| Crystal | Space group | Case | Functional | Remark | Result |
|---|---|---|---|---|---|
| Fe$_{4}$MnPd$_{4}$Pt$_{3}$ | #47 | - | optB86b-vdW | not the ground state | density of states within about 0.4 eV of the Fermi energy 0.954 states/eV per atom; spin polarization P close to the Fermi level -50.16 %; maximum local spin moment 3.664 Bohr magnetons |
| CrO$_{6}$Sr$_{2}$Ta | #225 | (001)-layered antiferromagnetic order | PBEsol | - | mean atomic volume 12.1 Å³ per atom |
| Ca$_{4}$HfO$_{8}$Pt | #10 | -1.5% biaxial strain parallel to (010) | HSE06 | - | calculated minimum vertical band gap 3.110 eV; median optical transition energy E$_{med}$ 10.21 eV |
| HfN$_{5}$Zr$_{4}$ | #139 | +2.4% biaxial strain parallel to (001) | AM05 | - | density of states within about 0.2 eV of the Fermi energy 0.345 states/eV per atom |
| Cl$_{6}$GaIn | #5 | - | r²SCAN+D3(BJ) | - | bulk modulus K 20 GPa |
| CdCu$_{4}$HgSe$_{4}$Sn$_{2}$Te$_{4}$ | #38 | same cell size and shape as Cu$_{4}$ZnHgSn$_{2}$Se$_{4}$Te$_{4}$ | HSE06 | - | calculated minimum vertical band gap 0.344 eV |
| As$_{4}$In$_{7}$PSb$_{2}$ | #160 | +3% biaxial strain parallel to (10-10) | r2SCAN | - | calculated band gap 0.00 eV |
| Ag$_{3}$Ba$_{2}$Sn$_{3}$SrY$_{3}$ | #44 | +2% biaxial strain parallel to (100) | PBEsol | - | mean atomic volume 28.8 Å³ per atom |
| O$_{4}$Ti$_{2}$Zn | #227 | biaxially strained by +2% in the (111) plane, cell otherwise fixed | r2SCAN | - | calculated band gap 0.00 eV |
| Al$_{3}$Zr$_{2}$ | #43 | -3% biaxial strain parallel to (001) | LDA | - | calculated band gap 0.00 eV |
| Co$_{4}$Ni$_{2}$TaTi | #25 | - | EAM (force field) | - | bulk modulus K 180 GPa |
| Hf$_{5}$In$_{11}$ | #99 | - | r2SCAN | - | formation energy -0.18 eV atom⁻¹ |